MoTl2RbCl8 [P2/m, No. 10] | r2SCAN+U+rVV10 shifted to the HSE06 gap | refractive index at long wavelengths 2.69 | electronic permittivity 7.26 | refractive index at 589 nm 2.01 | birefringence at long wavelengths 1.028 | birefringence at 589 nm 1.406 | onset of direct absorption at 1 per μm 0.72 eV
PuCaLi2O6 [R-3, No. 148] | r2SCAN shifted to the HSE06 gap+SOC | refractive index at long wavelengths 2.21 | electronic permittivity 4.88 | refractive index at 589 nm 2.94 | birefringence at long wavelengths 0.221 | birefringence at 589 nm 0.896 | onset of direct absorption at 1 per μm 2.24 eV
UPa2Rb3As6 [C2/m, No. 12] | r2SCAN+rVV10 shifted to the HSE06 gap | refractive index at long wavelengths 3.11 | electronic permittivity 9.66 | refractive index at 589 nm 3.65 | birefringence at long wavelengths 0.759 | birefringence at 589 nm 1.034 | onset of direct absorption at 1 per μm 1.53 eV
vanadium(II) bromide (VBr2) [R-3m, No. 166] | r2SCAN+U+rVV10 shifted to the HSE06 gap | refractive index at long wavelengths 1.96 | electronic permittivity 3.86 | refractive index at 589 nm 2.01 | birefringence at long wavelengths 0.066 | birefringence at 589 nm 0.076 | Abbe number 31
K2FeNpO6 [Fm-3m] | r2SCAN+U shifted to the HSE06 gap | refractive index at long wavelengths 2.27 | electronic permittivity 5.16 | refractive index at 589 nm 2.41 | onset of direct absorption at 1 per μm 3.15 eV | computed onset above band gap 0.72 eV | onset of direct absorption at 10 per μm 3.57 eV
Ca2Cs3At2Cl5 [I4/mmm, No. 139] | r2SCAN+rVV10 shifted to the HSE06 gap | refractive index at long wavelengths 1.78 | electronic permittivity 3.16 | refractive index at 589 nm 1.82 | birefringence at long wavelengths 0.024 | birefringence at 589 nm 0.028 | Abbe number 29
C3H12GaP [P2_1/m, No. 11] | r2SCAN+rVV10 shifted to the HSE06 gap | refractive index at long wavelengths 1.68 | electronic permittivity 2.81 | refractive index at 589 nm 1.70 | birefringence at long wavelengths 0.040 | birefringence at 589 nm 0.046 | Abbe number 38
NaHgIF2 [P21/m] | r2SCAN+rVV10 shifted to the HSE06 gap | refractive index at long wavelengths 1.93 | electronic permittivity 3.72 | refractive index at 589 nm 2.01 | birefringence at long wavelengths 0.307 | birefringence at 589 nm 0.359 | Abbe number 14
yttrium iodide (YI3) [R-3, No. 148] | r2SCAN shifted to the HSE06 gap+SOC | refractive index at long wavelengths 2.09 | electronic permittivity 4.35 | refractive index at 589 nm 2.18 | birefringence at long wavelengths 0.027 | birefringence at 589 nm 0.037 | Abbe number 15
ordered GaAl2O5 [Pnnm, No. 58] | r2SCAN shifted to the HSE06 gap | refractive index at long wavelengths 1.63 | electronic permittivity 2.67 | refractive index at 589 nm 1.65 | birefringence at long wavelengths 0.097 | birefringence at 589 nm 0.107 | Abbe number 55
Rb2CsI2Br [I4/mmm, No. 139] | r2SCAN+rVV10 shifted to the HSE06 gap | refractive index at long wavelengths 1.67 | electronic permittivity 2.81 | refractive index at 589 nm 1.71 | birefringence at long wavelengths 0.004 | birefringence at 589 nm 0.004 | Abbe number 30
GaNi2SeS2 [P1, No. 1] | r2SCAN shifted to the HSE06 gap | refractive index at long wavelengths 3.62 | electronic permittivity 13.1 | refractive index at 589 nm 3.71 | birefringence at long wavelengths 0.243 | birefringence at 589 nm 1.183 | onset of direct absorption at 1 per μm 1.32 eV